Within DFT-PBEsol, tetragonal WZrTe<sub>8</sub> (P422) is found to have a lattice parameter a of 6.481 Å, a lattice parameter c of 6.874 Å, a density of 7.454 g/cm3, an average distance from each atom to its closest neighbor of 2.840 Å, a shortest bond length from W to its first coordination sphere of 2.829 Å and a distance from tungsten to the furthest atom in its first coordination sphere of 2.829 Å.